{"formula": "amorphous-phase Al₂O₃, θ(F) = 7.2 nm⁻²", "case": "reaction Al(NMe2)* + 2 F* → Al vacancy + AlF2(NMe2)(g) at a top Al atom (originally bonded to 2 O and 2 F), surface area of 1.11 nm² per cell", "xc": "rev-vdW-DF2//r²SCAN+rVV10", "remark": "not checked against measurements; one patch of a glass that a learned potential made; the surface is metastable, as it has a lower form", "desorption energy of the etch product [eV]": 2.67}
{"formula": "bare amorphous HfO2", "case": "reaction Hf(CF3COO)4* + 4 H* (on O) → Hf vacancy holding 4 H + Hf(CF3COO)4(g) at a top Hf atom (originally bonded to 5 O), 1.19 nm² cell", "xc": "RPBE//r²SCAN+rVV10", "remark": "not checked against measurements; a state may be metastable; crowded by its periodic images; one patch of a glass that a learned potential made", "desorption energy of the etch product [eV]": 0.48}
{"formula": "alpha-AlF₃ (011̄2), 5-fold coordinated site", "case": "reaction Al(py)* + 3 F* → Al vacancy + AlF3(py)(g) (py = pyridine) at a top Al atom (originally bonded to 5 F), surface area of 1.92 nm² per cell", "xc": "RPBE//r²SCAN+rVV10", "remark": "not checked against measurements", "desorption energy of the etch product [eV]": 2.74}
{"formula": "ZrF₄(100) in the β phase", "case": "reaction ZrBr2* + 2 F* → Zr vacancy + ZrF2Br2(g) at a top Zr atom (originally bonded to 6 F), surface area of 1.54 nm² per cell", "xc": "RPBE//r²SCAN+rVV10", "remark": "not checked against measurements; a state may be metastable", "desorption energy of the etch product [eV]": -0.02}
{"formula": "non-crystalline HfF₄", "case": "reaction Hf(NH3)2* + 4 F* → Hf vacancy + HfF4(NH3)2(g) at a top Hf atom (originally bonded to 6 F), surface area of 1.39 nm² per cell", "xc": "RPBE//r²SCAN+rVV10", "remark": "not checked against measurements; one site of one small amorphous model", "desorption energy of the etch product [eV]": 0.84}
{"formula": "fluorinated m-HfO₂(1̄11) with 18.3 F/nm²", "case": "reaction Hf* + 4 F* → Hf vacancy + HfF4(g) at a top Hf atom (originally bonded to already come out onto the surface, 6.3 Å from its site, and has 6 F), with surface reconstruction, 1.31 nm² surface cell", "xc": "RPBE//r²SCAN+rVV10", "remark": "not checked against measurements; the surface has many rebuilt forms, and lower ones may exist; the surface is metastable, as it has a lower form", "desorption energy of the etch product [eV]": 1.04}
{"formula": "clean bixbyite In₂O₃(111)", "case": "reaction InCl3(N2H4)2* + 3 H* (on O) → In vacancy holding 3 H + InCl3(N2H4)2(g) at a top In atom (originally bonded to 5 O), surface area of 1.78 nm² per cell", "xc": "ωB97M-V//r²SCAN+rVV10", "remark": "not checked against measurements; a state may be metastable", "desorption energy of the etch product [eV]": 3.39}
{"formula": "hexacoordinate site on the (100) face of ScF₃", "case": "reaction Sc(CH3)3* → Sc vacancy + Sc(CH3)3(g) at a top Sc atom (originally bonded to 6 F), surface area of 1.62 nm² per cell", "xc": "RPBE//r²SCAN+rVV10", "remark": "not checked against measurements; includes a rearrangement of the surface; the vacancy's form may be peculiar to r2SCAN+rVV10", "desorption energy of the etch product [eV]": 2.86}
{"formula": "non-crystalline ZrF₄", "case": "reaction Zr(CH3)2* + 2 F* → Zr vacancy + ZrF2(CH3)2(g) at a top Zr atom (originally bonded to 6 F), surface area of 1.39 nm² per cell", "xc": "HSE06-D3(BJ)//r²SCAN+rVV10", "remark": "not checked against measurements; one site of one small amorphous model", "desorption energy of the etch product [eV]": 2.76}
{"formula": "GaF₃ (011̄2) with one GaF₃ unit added", "case": "reaction Ga(hfac)* + 2 F* → GaF2(hfac)(g) at the added Ga atom (originally bonded to 6 F), surface area of 2.01 nm² per cell", "xc": "ωB97M-V//r²SCAN+rVV10", "remark": "not checked against measurements", "desorption energy of the etch product [eV]": 2.55}
{"formula": "fluorinated beta-Ga₂O₃(010), 11.6 F/nm²", "case": "reaction GaBr* + 2 F* → Ga vacancy + GaF2Br(g) at a top Ga atom (originally bonded to 3 F and 2 O), surface area of 1.37 nm² per cell", "xc": "RPBE//r²SCAN+rVV10", "remark": "not checked against measurements; the surface is metastable, as it has a lower form", "desorption energy of the etch product [eV]": 2.05}
{"formula": "NiCl₂(101̄4)", "case": "reaction Ni(acac)* + Cl* → Ni vacancy + NiCl(acac)(g) at a top Ni atom (originally bonded to 5 Cl), surface area of 1.44 nm² per cell", "xc": "r²SCAN+rVV10", "remark": "not checked against measurements", "desorption energy of the etch product [eV]": 2.94}
{"formula": "CuCl2(001)", "case": "reaction Cu(hfac)* + Cl* → Cu vacancy + CuCl(hfac)(g) at a top Cu atom (originally bonded to 4 Cl), 1.67 nm² cell", "xc": "r²SCAN+rVV10", "remark": "not checked against measurements; a lower magnetic state may exist", "desorption energy of the etch product [eV]": 1.74}
{"formula": "fluorinated wurtzite ZnO(10-10), with 11.9 F per nm²", "case": "reaction Zn(OH)* + F* → Zn vacancy + ZnF(OH)(g) at a top Zn atom (originally bonded to 4 F and 1 O), 1.34 nm² cell", "xc": "r²SCAN+rVV10", "remark": "not checked against measurements; the surface is metastable, as it has a lower form", "desorption energy of the etch product [eV]": 3.04}
{"formula": "MgCl₂(101̄4)", "case": "reaction Mg(NH2)2* → Mg vacancy + Mg(NH2)2(g) at a top Mg atom (originally bonded to 5 Cl), surface area of 1.56 nm² per cell", "xc": "HSE06-D3(BJ)//r²SCAN+rVV10", "remark": "not checked against measurements", "desorption energy of the etch product [eV]": 4.45}